PET-OMat-S (machine-learned potential) predicts that Co<sub>2</sub>Pt<sub>2</sub>Ni<sub>3</sub> [#12] (remark: without LO-TO splitting) has a highest zone-center phonon frequency of 242 cm⁻¹. MACE-MPA-0 (machine-learned potential) predicts that Sc<sub>2</sub>BC<sub>2</sub> [#139] (+0.75% (001) biaxial strain) (remark: without LO-TO splitting) has a highest zone-center phonon frequency of 1326 cm⁻¹. PET-OMat-S (machine-learned potential) predicts that MgAu<sub>2</sub>Ga [#225] (remark: without LO-TO splitting) has a highest zone-center phonon frequency of 213 cm⁻¹. PBEsol gives CeSn [Pm-3m] (remark: without LO-TO splitting) a highest zone-center phonon frequency of 121 cm⁻¹. N12 gives ScTiP<sub>2</sub> [#166] (remark: without LO-TO splitting) a highest zone-center phonon frequency of 405 cm⁻¹. MACE-MPA-0 (machine-learned potential) gives GaAl<sub>5</sub>As<sub>4</sub>Sb<sub>2</sub> [#156] (remark: without LO-TO splitting) a highest zone-center phonon frequency of 339 cm⁻¹. PBEsol gives SrCd<sub>2</sub>Au<sub>2</sub>Al<sub>2</sub> [#166] (remark: without LO-TO splitting) a highest zone-center phonon frequency of 282 cm⁻¹. HSE06 predicts that PuSn [Fm-3m] (remark: not the ground state; doubtful; without LO-TO splitting) has a highest zone-center phonon frequency of 129 cm⁻¹. PET-OMat-S (machine-learned potential) predicts that Cr<sub>6</sub>CSe<sub>2</sub> [#12] (remark: without LO-TO splitting) has a highest zone-center phonon frequency of 698 cm⁻¹. r2SCAN gives La<sub>2</sub>SiO<sub>5</sub> [#15] (biaxially strained by +3% in the (001) plane, cell otherwise fixed) (remark: without LO-TO splitting) a highest zone-center phonon frequency of 903 cm⁻¹. HSE06+D3(BJ) predicts that C<sub>9</sub>H<sub>6</sub>FeO<sub>8</sub> [#2] (at a pressure of 1 GPa) (remark: without LO-TO splitting) has a highest zone-center phonon frequency of 3221 cm⁻¹. LDA gives Pt<sub>4</sub>Co<sub>4</sub>Al [#139] (remark: without LO-TO splitting) a highest zone-center phonon frequency of 356 cm⁻¹. optB88-vdW predicts that LaNiAl [P-6m2] (remark: without LO-TO splitting) has a highest zone-center phonon frequency of 288 cm⁻¹. SevenNet-l3i5 (machine-learned potential) predicts that Ca<sub>4</sub>SnGeSe<sub>6</sub> [#12] (remark: without LO-TO splitting) has a highest zone-center phonon frequency of 202 cm⁻¹. Stillinger-Weber (force field) gives Cd2Zn8Se3STe6 [Pm] (remark: without LO-TO splitting) a highest zone-center phonon frequency of 395 cm⁻¹. PET-OMat-S (machine-learned potential) gives Ga2Al2N3P [Cm] (remark: without LO-TO splitting) a highest zone-center phonon frequency of 607 cm⁻¹.